Calculated properties

| Crystal | Symmetry | Method | Remark | Net moment [μB per atom] |
|---|---|---|---|---|
| PdP2Br4 | Immm | rev-vdW-DF2 | - | 0.00 |
| Ra₂TiO₄ | No. 139 | hybrid DFT (HSE06) | - | 0.00 |
| Zr₂NbIn | No. 123 | r2SCAN+rVV10 | - | 0.00 |
| PdAs2 | Pa-3 | DFT (r2SCAN) | - | 0.00 |
| K₂Se₃ (potassium triselenide) | No. 36 | DFT-PBEsol | - | 0.00 |
| MoIrP | No. 62 | DFT (r2SCAN) | - | 0.00 |
| SmInO₃ | No. 185 | DFT (r2SCAN) | 4f moments left out | 0.00 |
| filled skutterudite LaRu₄As₁₂ | No. 204 | DFT (r2SCAN) | - | 0.00 |
| KBa₃SnSb | No. 26 | r2SCAN+rVV10 | - | 0.00 |
| inverse perovskite Ca₃PbO | - | hybrid DFT (HSE06) | - | 0.00 |
| FrAlSi₂O₆ | No. 20 | DFT (r2SCAN) | - | 0.00 |
| SrTa₂Cl₁₂ | No. 205 | r2SCAN+rVV10 | - | 0.00 |
| SrCuGe | P63/mmc | r2SCAN+rVV10 | - | 0.00 |
| LuAlF6 | Pca21 | DFT (r2SCAN) | - | 0.00 |
| CoGeF₆ | No. 148 | r2SCAN+U | - | 0.00 |
| BiCuHgS₃ | No. 160 | r2SCAN+rVV10 | - | 0.00 |
| Cs₃RhClF₅ | No. 8 | r2SCAN+rVV10 | - | 0.00 |
| BPS₄ (boron thiophosphate) | No. 23 | optB86b-vdW | - | 0.00 |
| Rb₃Ta₂AsS₁₁ | No. 9 | r2SCAN+rVV10 | - | 0.00 |
| Rb₂SeBr₄ | No. 123 | r2SCAN+rVV10 | - | 0.00 |
| MgCdPb | No. 99 | DFT (r2SCAN) | - | 0.00 |
| TlHgI | No. 129 | hybrid DFT (HSE06) | - | 0.00 |
| NaLiAu | No. 62 | DFT (r2SCAN) | - | 0.00 |
| LaSbS | No. 129 | r2SCAN+rVV10 | - | 0.00 |